Calculated properties

| crystal | symmetry | method | Reuss bound on the bulk modulus at T = 300 K calculated with r²SCAN+U [GPa] |
|---|---|---|---|
| MnSO4 | Cmcm | r²SCAN+U, Reuss's bound at 300 K | 61 |